First-principles data

When tetragonal CeBeB5 in I4/mmm is calculated with DFT-r2SCAN, the crystallographic density D_x is 4.46 g/cc, the E_hull (compound itself excluded from the hull) is 146 meV per atom, the cohesive energy E_c is 5.92 eV/atom and the Fermi-level density of states is 0.29 per eV per atom.
Measurements on Sb (R-3m) find a density of 6.691 g/cm³ (at STP) and a cohesive energy of 62 kcal/mol (0 K). We ran DFT-PBE on Sb in I4/mcm and found that its crystallographic density D_x is 6.93 g/cc, its E_hull (compound itself excluded from the hull) is 149 meV per atom, its cohesive energy E_c is 2.55 eV/atom and its Fermi-level density of states is 0.48 per eV per atom.
We ran r²SCAN+rVV10 on rhombohedral HfZrO2S2 in R3m and found that its crystallographic density D_x is 6.08 g/cc, its E_hull (compound itself excluded from the hull) is 75 meV per atom and its cohesive energy E_c is 6.86 eV/atom.
We ran r²SCAN+D4 on triclinic C2H6OSe in P-1 and found that its crystallographic density D_x is 2.15 g/cc and its E_hull (compound itself excluded from the hull) is 244 meV per atom.
When trigonal Ag2PtCl6 in P-31m is calculated with DFT-PBE, the crystallographic density D_x is 5.00 g/cc, the E_hull (compound itself excluded from the hull) is -2 meV per atom and the cohesive energy E_c is 2.59 eV/atom.
Measurements on GeS (Pnma) find a density of 4.2 g/cm³ (orthorhombic, B16 type) and a cohesive energy of 715 kJ/mol (heats of formation). When orthorhombic GeS is calculated with DFT-r2SCAN, the crystallographic density D_x is 3.93 g/cc, the E_hull (compound itself excluded from the hull) is 44 meV per atom and the cohesive energy E_c is 3.67 eV/atom.
When tetragonal CuCd2InSe4 in I-42m is calculated with r²SCAN+rVV10, the crystallographic density D_x is 5.69 g/cc, the E_hull (compound itself excluded from the hull) is 8 meV per atom and the cohesive energy E_c is 3.15 eV/atom.
When monoclinic Li2NiF5 in P2/m is calculated with r²SCAN+U, the crystallographic density D_x is 3.31 g/cc and the E_hull (compound itself excluded from the hull) is 72 meV per atom.